| crystal | symmetry | system | experiment | theory | remark | result |
|---|---|---|---|---|---|---|
| HfSn$_{3}$O$_{8}$ | Pmmm, orthorhombic | - | - | r2SCAN | - | lattice parameter a 3.202 angstrom; cell length b 6.755 angstrom; lattice constant c 6.782 angstrom |
| PdNiGe$_{2}$ | Pmc2$_{1}$, orthorhombic | (010) face, 6.0 Å thick | - | PBEsol | - | E$_{surf}$ 1.66 J/m² |
| ordered Sn$_{0.25}$Si$_{0.75}$ | P3m1, trigonal | (11$\bar{2}$0) face, 8.0 Å thick hydrogen-passivated film | - | HSEsol | - | ionisation energy 5.15 eV |
| beta-BeO | - | - | a = 4.75, c = 2.74 Å (β), density = 2.69 g/cm³ (rutile, high-temperature form, above about 2050 C) | PBEsol | - | lattice parameter a 4.614 angstrom; lattice constant c 2.690 angstrom; calculated density 2.901 g/cm³; ⟨d$_{NN}$⟩ 1.618 angstrom; minimum interatomic distance 1.618 angstrom |
| In | Im$\bar{3}$m, cubic | (001) face, 5.6 Å thick | - | r2SCAN | - | ⟨d$_{NN}$⟩ 3.235 angstrom; extent of the slab's atomic coordinates along the surface normal 3.681 angstrom; minimum interatomic distance 3.235 angstrom |
| YBiGa$_{2}$O$_{6}$ | R3, rhombohedral | - | - | MACE-MPA-0 (machine-learned potential) | - | V/N 12.2 Å³ per atom |
| BaFeCoAs$_{2}$ | I$\bar{4}$m2, tetragonal | - | - | PBE | - | V/N 19.9 Å³ per atom |
| ferroelectric orthorhombic ZrO$_{2}$ | - | (100) face, 5.3 Å thick | ZrO2 (monoclinic, P21/c): mean surface energy = 3.4 J/m² (surface enthalpy, anhydrous surface, averaged over facets, calorimetry on nanoparticles) | PBEsol | doubtful: the cells may differ in a second way, such as a distortion that only some of them made, so their differences needn't come from the stated change | E$_{surf}$ 1.28 J/m² |
| Si$_{3}$Ge$_{2}$Sn | Imm2, orthorhombic | (100) face, 6.1 Å thick hydrogen-passivated film | - | PBEsol | doubtful: it includes the strain energy of another functional's geometry | surface energy referenced to the bulk and molecular H$_{2}$ 0.249 J/m² |
| SiC | P3m1, trigonal | neutral oxygen at an interstitial site (O$_{i}$), 40-atom host supercell | - | r2SCAN | - | largest atomic shift in the host crystal 0.461 angstrom |
| rock-salt InN | Fm$\bar{3}$m, cubic | (001) face, 11.6 Å thick | - | r2SCAN+rVV10 | doubtful: it includes the strain energy of another functional's geometry | E$_{surf}$ 1.24 J/m² |
| Rb$_{2}$CO$_{3}$ | P6$_{3}$/mcm, hexagonal | (10$\bar{1}$1) face, 6.1 Å thick | - | PBEsol | - | theoretical lowest direct band-gap energy E$_{dir}$ 2.517 eV |
| AsP | - | slab model of the (11$\bar{2}$0) surface, approx. thickness 9 Å, Sb instead of the outermost As | - | PBEsol | doubtful: the cells may differ in a second way, such as a distortion that only some of them made, so their differences needn't come from the stated change | theoretical energy gap 0.00 eV |
| ordered Cd$_{0.5}$Zn$_{0.5}$Se | R3m, rhombohedral | (11$\bar{2}$0) face, 12.6 Å thick | - | r2SCAN | doubtful: it includes the strain energy of another functional's geometry | E$_{surf}$ 0.34 J/m² |
| SnO$_{2}$ | P3$_{1}$21, trigonal | (0001) face, 10.4 Å thick | - | PET-OMAD-S (machine-learned potential) | - | E$_{surf}$ 0.63 J/m² |
| RuCuAl$_{4}$ | P2$_{1}$/m, monoclinic | (100) face, 8.2 Å thick | - | PBE | - | electronic DOS in a window of about ±0.2 eV centered on the Fermi energy 0.450 states/eV per atom |
| Sn$_{2}$ZnO$_{3}$ | P2$_{1}$/m, monoclinic | two-dimensional crystal, thickness of 2 layers | - | PBE+D3 | - | theoretical lowest direct band-gap energy E$_{dir}$ 1.562 eV |
| In$_{2}$GaAlO$_{6}$ | R$\bar{3}$, rhombohedral | (11$\bar{2}$0) face, 7.9 Å thick | - | PBE | - | ionisation energy 6.57 eV |
| ScCu$_{2}$InO$_{4}$ | P$\bar{3}$m1, trigonal | neutral indium antisite on the copper site (In$_{Cu}$), relative to the pure elements, supercell of 32 atoms | - | SevenNet-l3i5 (machine-learned potential) | - | defect formation enthalpy ΔH$_{f}$ 0.17 eV |
| Na$_{2}$BiSbO$_{4}$ | C2, monoclinic | (100) face, 14.7 Å thick | - | HSE06 | - | theoretical lowest direct band-gap energy E$_{dir}$ 2.377 eV |
| wurtzite-derived ZnSiN$_{2}$ | - | (100) face, 10.6 Å thick | - | PBE+D3(BJ) | - | conduction band minimum below the vacuum level 3.27 eV |
| SnGeSi | C2/m, monoclinic | - | - | r2SCAN+D3(BJ) | doubtful: it includes the strain energy of another functional's geometry | E$_{f}$ 0.08 eV atom⁻¹ |
| Ti$_{2}$CN | R$\bar{3}$m, rhombohedral | lead atom occupying a titanium lattice site (Pb$_{Ti}$), 1 of 14 replaced | - | PET-OMat-S (machine-learned potential) | - | substitution energy E$_{sub}$ 8.98 eV |
| Mg2Zn3O5 | R3m | neutral Mg interstitial, 30-atom cell | Zn0.6Mg0.4O (alloy, wurtzite, P63mc): optical gap = 4.35 eV (film, 298 K, approximate, excitonic absorption edge, barrier layers, optical transmittance) | HSE06 | - | theoretical largest gap near E$_{F}$ 1.412 eV; theoretical HOMO-LUMO gap 1.412 eV |